Computed values

compound  symmetry  system  functional  remark  result
MnOsAl  P4/nmm  -  GGA-PBEsol  -  density of states N(E) averaged over approximately EF ± 0.2 eV 0.882 states/eV per atom
NbWVC3  Cm  -  r2SCAN+SOC  -  density of states N(E) averaged over approximately EF ± 0.2 eV 0.572 states/eV per atom
PdHf₂Sb₃  P-4m2  -  GGA-PBEsol  -  density of states N(E) averaged over approximately EF ± 0.2 eV 0.534 states/eV per atom; direction-averaged Drude plasma frequency 3.845 eV; Drude ħω_p (ab-plane component) 4.550 eV; mean ρ0 × λ over crystal directions 20.17 10⁻¹⁶ Ω m²; basal-plane ρλ 15.20 10⁻¹⁶ Ω m²
MoZrHf₂C₄  Pmmm  -  HISS  doubtful: the average over energy may be far from the value at the Fermi level itself, and can even change the other way  density of states N(E) averaged over approximately EF ± 0.2 eV 0.269 states/eV per atom
PtNO₂F₆  Cmmm  -  rev-vdW-DF2  -  density of states N(E) averaged over approximately EF ± 0.2 eV 0.671 states/eV per atom; DOS spin polarization near EF -78.87 %; maximum local spin moment 0.503 μ_B
Bi₂Sc₃Se  Immm  on the lattice of Sc3Sb2Se  r2SCAN+SOC  -  density of states N(E) averaged over approximately EF ± 0.2 eV 0.409 states/eV per atom
La₄As  Pm-3m  -  DFT-LDA  -  density of states N(E) averaged over approximately EF ± 0.2 eV 1.799 states/eV per atom
Pb4HgS3Se2  I4mm  -  DFT-LDA  -  density of states N(E) averaged over approximately EF ± 0.2 eV 0.184 states/eV per atom